Simulation summary

Q: What does PET-OMat-S (machine-learned potential) give for Cu substituting for Mg (next to 3 Ga, 2 Mg and 3 Zn) in Mg10Zn3Ga3 [P-62m] (1 in 20)?
A: The substitution energy is -0.05 eV.

Task: estimate the DFT-PBEsol result for titanium-site niobium (site 3 of 3) in TiWCN [P3, no. 143] (1 in 9).
Answer: substitution energy 0.18 eV

Task: estimate the r2SCAN+D3(BJ)-ATM result for zinc-site gallium in Nb<sub>4</sub>ZnC<sub>2</sub>P [P-6m2, no. 187] (1 in 4).
Answer: substitution energy -0.77 eV

Task: estimate the hybrid DFT (HSE06) result for germanium-site tin (site 2 of 3) in Ti<sub>3</sub>Nb<sub>3</sub>Ge<sub>4</sub> [C2, no. 5] (1 in 12).
Answer: substitution energy 1.62 eV

Task: estimate the r2SCAN+SOC result for germanium-site aluminum (9-fold site) in Pd<sub>3</sub>Ni<sub>4</sub>Ge<sub>4</sub> [Imm2, no. 44] (1 in 12) (remark: doubtful: it includes the strain energy of another functional's geometry).
Answer: substitution energy -0.75 eV

Task: estimate the hybrid DFT (HSE06) result for indium-site lead (next to 3 Cu, 3 In and 8 Ni) in Ni<sub>5</sub>Cu<sub>3</sub>In<sub>4</sub> [P3m1, no. 156] (1 in 12) (remark: doubtful: it includes the strain energy of another functional's geometry).
Answer: substitution energy 0.84 eV

Task: estimate the PET-MAD-S 1.6 (machine-learned potential) result for tin-site zinc in Mg<sub>9</sub>GaSn<sub>2</sub> [P4/mmm, no. 123] (1 in 8).
Answer: substitution energy 0.65 eV

Q: What does r2SCAN+D3(BJ)-ATM give for Se substituting for P (site 1 of 4) in In3GaP2As2 [R3m] (1 in 12)?
A: The substitution energy is 0.23 eV.

Q: What does DFT-PBEsol give for titanium-site hafnium in ZrTiTa<sub>2</sub>N<sub>4</sub> [Pmm2, no. 25] (1 in 4)?
A: The substitution energy is -0.10 eV.

Q: What does DFT-PBEsol give for cadmium at a substitutional site in Cu (1 in 27) (remark: doubtful)?
A: The substitution energy is 0.43 eV.

Q: What does TM give for antimony-site germanium in Y<sub>3</sub>Cu<sub>3</sub>Sb<sub>4</sub> [I-43d, no. 220] (1 in 16) (remark: doubtful: it includes the strain energy of another functional's geometry)?
A: The substitution energy is 0.91 eV.

Task: estimate the r2SCAN+rVV10 result for aluminum-site cadmium (site 2 of 2) in Sc<sub>2</sub>GaAl<sub>2</sub>N<sub>5</sub> [R3m, no. 160] (1 in 8).
Answer: substitution energy 5.98 eV

Q: What does DFT (r2SCAN) give for Mo substituting for Co in B20 CoSi [P213] (1 in 16)?
A: The substitution energy is 1.80 eV.

Task: estimate the DFT (r2SCAN) result for bismuth-site selenium (8-fold site) in RuBi<sub>2</sub>O<sub>6</sub> [C2/m, no. 12] (1 in 8).
Answer: substitution energy 2.16 eV

Task: estimate the DFT (LDA) result for nitrogen-site oxygen (site 6 of 6) in Sc<sub>2</sub>In<sub>3</sub>GaN<sub>6</sub> [Cm, no. 8] (1 in 24) (remark: doubtful: it includes the strain energy of another functional's geometry).
Answer: substitution energy -2.05 eV

Task: estimate the r2SCAN+D3(BJ) result for selenium-site nitrogen (site 4 of 4) in Zr<sub>3</sub>S<sub>2</sub>Se<sub>4</sub> [P3m1, no. 156] (1 in 16).
Answer: substitution energy 1.50 eV

Task: estimate the DFT-PBEsol result for Ag substituting for Fe in Heusler FeCo2Ge [Fm-3m] (1 in 8).
Answer: substitution energy 0.94 eV

Q: What does OFR2 give for magnesium-site copper in MgGa<sub>2</sub>Se<sub>2</sub>Te<sub>2</sub> [P1, no. 1] (1 in 5) (remark: doubtful: it includes the strain energy of another functional's geometry)?
A: The substitution energy is 2.31 eV.

Task: estimate the DFT-PBEsol result for sodium-site calcium (site 2 of 2) in Na<sub>3</sub>Sn<sub>2</sub>F<sub>6</sub>Cl [R-3c, no. 167] (1 in 6).
Answer: substitution energy -1.32 eV

Task: estimate the r2SCAN+D3(BJ)-ATM result for Ta substituting for Ca (11-fold site) in Ca2CuGe2 [C2/m] (1 in 12).
Answer: substitution energy 2.43 eV

Q: What does hybrid DFT (HSE06) give for iodine-site molybdenum (site 2 of 4) in NaAuI<sub>4</sub>O<sub>12</sub> [P1, no. 1] (1 in 8)?
A: The substitution energy is -5.36 eV.

Task: estimate the r2SCAN+SOC result for W substituting for Zr in ZrRhZnIn [F-43m] (1 in 8).
Answer: substitution energy 2.49 eV

Q: What does OFR2 give for calcium-site lithium in CaV<sub>2</sub>O<sub>5</sub> [P2<sub>1</sub>/m, no. 11] (1 in 4) (remark: doubtful: it includes the strain energy of another functional's geometry)?
A: The substitution energy is 2.70 eV.

Q: What does r2SCAN+D3(BJ) give for As substituting for Si (4-fold site) in Ba2MgAu4Si3 [P-4m2] (1 in 12)?
A: The substitution energy is -0.63 eV.

Q: What does r2SCAN+rVV10 give for palladium-site gold (6-fold site) in LuPdAl [P31m, no. 157] (1 in 9)?
A: The substitution energy is 0.37 eV.

Task: estimate the r2SCAN+rVV10 result for selenium-site sulfur in Nb<sub>3</sub>MnSe<sub>6</sub> [P6<sub>3</sub>22, no. 182] (1 in 24) (remark: doubtful: it includes the strain energy of another functional's geometry).
Answer: substitution energy -0.57 eV

Task: estimate the vdW-DF3-opt2 result for Al substituting for Ga in AgCd2GaSe4 [I-42m] (1 in 5) (remark: doubtful: it includes the strain energy of another functional's geometry).
Answer: substitution energy -0.84 eV

Q: What does DFT-PBEsol give for silicon-site ruthenium in CdI2-type SiS<sub>2</sub> (1 in 9) (remark: doubtful: it includes the strain energy of another functional's geometry)?
A: The substitution energy is 1.19 eV.

Q: What does r2SCAN+SOC give for Ge substituting for C in Mg2Rh6C [Fm-3m] (1 in 4)?
A: The substitution energy is 1.60 eV.

Q: What does r2SCAN+rVV10 give for nickel-site silver in RhNi<sub>2</sub>Al<sub>3</sub> [P4/mmm, no. 123] (1 in 8)?
A: The substitution energy is 1.68 eV.

Q: What does DFT (r2SCAN) give for Ta substituting for Pd in kotulskite (PdTe) [P63/mmc] (1 in 16)?
A: The substitution energy is 0.85 eV.

Q: What does DFT (r2SCAN) give for antimony-site bismuth (site 2 of 3) in In<sub>2</sub>Al<sub>2</sub>PSb<sub>3</sub> [P1, no. 1] (1 in 12)?
A: The substitution energy is 0.54 eV.